Task: estimate the r2SCAN+rVV10 result for the potassium copper selenide K2Cu3Se3 [C2/m, #12].
Answer: spectral width of the transparent region above the lowest plasmon frequency 0.29 eV, width of the energy window where the principal components of Re ε differ in sign 0.74 eV, chroma √(a*² + b*²) 0.0, color coordinate L* 49, a* 0.00 and colour coordinate b* 0.0

Q: What does DFT-r2SCAN give for SrTa3O8 [Amm2]?
A: The spectral width of the transparent region above the lowest plasmon frequency is 2.28 eV, the width of the energy window where the principal components of Re ε differ in sign is 1.51 eV, the chroma √(a*² + b*²) is 17, the color coordinate L* is 43, the a* is 12 and the colour coordinate b* is 12.

Q: What does r2SCAN+rVV10 give for Mg2La3P2S2 [R-3m, #166]?
A: The spectral width of the transparent region above the lowest plasmon frequency is 0.00 eV, the width of the energy window where the principal components of Re ε differ in sign is 0.39 eV, the chroma √(a*² + b*²) is 17, the color coordinate L* is 43, the a* is 4 and the colour coordinate b* is -17.

Task: estimate the DFT-r2SCAN result for the calcium zirconium tantalum nitride Ca3Zr4TaN8 [R-3m, #166].
Answer: spectral width of the transparent region above the lowest plasmon frequency 0.00 eV, width of the energy window where the principal components of Re ε differ in sign 0.00 eV, chroma √(a*² + b*²) 44, color coordinate L* 38, a* 37 and colour coordinate b* -24

Q: What does DFT-r2SCAN give for Li2CdAl [F-43m]?
A: The spectral width of the transparent region above the lowest plasmon frequency is 0.19 eV, the width of the energy window where the principal components of Re ε differ in sign is 0.00 eV, the chroma √(a*² + b*²) is 30, the color coordinate L* is 59, the a* is -6 and the colour coordinate b* is -30.

Q: What does DFT-r2SCAN give for the strontium scandium oxide Sr3Sc4O8 [R-3m, #166]?
A: The spectral width of the transparent region above the lowest plasmon frequency is 3.22 eV, the width of the energy window where the principal components of Re ε differ in sign is 0.00 eV, the chroma √(a*² + b*²) is 58, the color coordinate L* is 31, the a* is 54 and the colour coordinate b* is 20.

Task: estimate the DFT-r2SCAN result for the calcium titanium tantalum nitride Ca2TiTa2N5 [R3m, #160].
Answer: spectral width of the transparent region above the lowest plasmon frequency 0.00 eV, width of the energy window where the principal components of Re ε differ in sign 0.17 eV, chroma √(a*² + b*²) 34, color coordinate L* 68, a* 7 and colour coordinate b* 34

Task: estimate the DFT-r2SCAN result for Ba2SrC6F5 [P3m1].
Answer: spectral width of the transparent region above the lowest plasmon frequency 1.34 eV, width of the energy window where the principal components of Re ε differ in sign 1.07 eV, chroma √(a*² + b*²) 69, color coordinate L* 50, a* 48 and colour coordinate b* 49

Task: estimate the DFT-r2SCAN result for the neodymium thorium boride Nd7ThB48 [I4/mmm, #139].
Answer: spectral width of the transparent region above the lowest plasmon frequency 0.00 eV, width of the energy window where the principal components of Re ε differ in sign 0.00 eV, chroma √(a*² + b*²) 27, color coordinate L* 45, a* 15 and colour coordinate b* -22

Q: What does DFT-r2SCAN give for Y6SbS6 [R-3]?
A: The spectral width of the transparent region above the lowest plasmon frequency is 0.00 eV, the width of the energy window where the principal components of Re ε differ in sign is 0.00 eV, the chroma √(a*² + b*²) is 23, the color coordinate L* is 40, the a* is -6 and the colour coordinate b* is -23.

Task: estimate the DFT-r2SCAN result for Ca2YC6 [C2/m].
Answer: spectral width of the transparent region above the lowest plasmon frequency 1.27 eV, width of the energy window where the principal components of Re ε differ in sign 0.00 eV, chroma √(a*² + b*²) 42, color coordinate L* 28, a* 42 and colour coordinate b* 1

Q: What does DFT-r2SCAN give for the scandium sulfide Sc3S4 [C2/m, #12]?
A: The spectral width of the transparent region above the lowest plasmon frequency is 1.23 eV, the width of the energy window where the principal components of Re ε differ in sign is 0.02 eV, the chroma √(a*² + b*²) is 16, the color coordinate L* is 47, the a* is -1 and the colour coordinate b* is -16.

Q: What does r2SCAN+rVV10 give for the sodium scandium sulfide NaSc3S4 [R-3m, #166]?
A: The spectral width of the transparent region above the lowest plasmon frequency is 0.82 eV, the width of the energy window where the principal components of Re ε differ in sign is 0.43 eV, the chroma √(a*² + b*²) is 31, the color coordinate L* is 35, the a* is 26 and the colour coordinate b* is -16.

Task: estimate the DFT-r2SCAN result for the sodium zinc oxide NaZn2O2 [I4/mmm, #139].
Answer: spectral width of the transparent region above the lowest plasmon frequency 2.07 eV, width of the energy window where the principal components of Re ε differ in sign 0.00 eV, chroma √(a*² + b*²) 86, color coordinate L* 55, a* 40 and colour coordinate b* 77

Q: What does DFT-r2SCAN give for the lithium titanium oxide LiTiO2 [I4_1/amd, #141]?
A: The spectral width of the transparent region above the lowest plasmon frequency is 2.32 eV, the chroma √(a*² + b*²) is 63, the color coordinate L* is 78, the a* is 3, the colour coordinate b* is 63 and the minimum ħω_p over polarizations is 1.75 eV.

Q: What does DFT-r2SCAN give for Sc5Se6 [C2/m]?
A: The spectral width of the transparent region above the lowest plasmon frequency is 0.00 eV, the width of the energy window where the principal components of Re ε differ in sign is 0.00 eV, the chroma √(a*² + b*²) is 18, the color coordinate L* is 43, the a* is -5 and the colour coordinate b* is -17.

Q: What does r2SCAN+rVV10 give for BiSb4S8 [F-43m, #216]?
A: The spectral width of the transparent region above the lowest plasmon frequency is 0.00 eV, the width of the energy window where the principal components of Re ε differ in sign is 0.00 eV, the chroma √(a*² + b*²) is 4, the color coordinate L* is 68, the a* is -3 and the colour coordinate b* is -1.

Q: What does DFT-r2SCAN give for Sc4SbSeBr4 [P2/c, #13]?
A: The spectral width of the transparent region above the lowest plasmon frequency is 0.00 eV, the width of the energy window where the principal components of Re ε differ in sign is 0.71 eV, the chroma √(a*² + b*²) is 7, the color coordinate L* is 42, the a* is 4 and the colour coordinate b* is -5.

Q: What does DFT-r2SCAN give for cubic perovskite BaMoO3 [Pm-3m]?
A: The spectral width of the transparent region above the lowest plasmon frequency is 1.29 eV, the chroma √(a*² + b*²) is 72, the color coordinate L* is 75, the a* is -2, the colour coordinate b* is 72 and the minimum ħω_p over polarizations is 1.80 eV.

Q: What does DFT-r2SCAN give for RbBa3O2 [Cmcm]?
A: The spectral width of the transparent region above the lowest plasmon frequency is 1.72 eV, the width of the energy window where the principal components of Re ε differ in sign is 0.00 eV, the chroma √(a*² + b*²) is 81, the color coordinate L* is 61, the a* is 14 and the colour coordinate b* is 80.

Q: What does DFT-r2SCAN give for KMgSbTe [P4/nmm]?
A: The spectral width of the transparent region above the lowest plasmon frequency is 0.85 eV, the width of the energy window where the principal components of Re ε differ in sign is 2.47 eV, the chroma √(a*² + b*²) is 25, the color coordinate L* is 83, the a* is -7 and the colour coordinate b* is 24.

Task: estimate the DFT-r2SCAN result for rock-salt ThN [Fm-3m].
Answer: spectral width of the transparent region above the lowest plasmon frequency 0.00 eV, width of the energy window where the principal components of Re ε differ in sign 0.00 eV, chroma √(a*² + b*²) 49, color coordinate L* 80, a* -7 and colour coordinate b* 49

Task: estimate the DFT-r2SCAN result for Y2TeI2 [R-3m].
Answer: spectral width of the transparent region above the lowest plasmon frequency 0.87 eV, width of the energy window where the principal components of Re ε differ in sign 1.03 eV, chroma √(a*² + b*²) 54, color coordinate L* 74, a* -23 and colour coordinate b* 48

Task: estimate the DFT-r2SCAN result for CaScO2 [Fd-3m].
Answer: spectral width of the transparent region above the lowest plasmon frequency 3.11 eV, width of the energy window where the principal components of Re ε differ in sign 0.00 eV, chroma √(a*² + b*²) 55, color coordinate L* 89, a* -9 and colour coordinate b* 54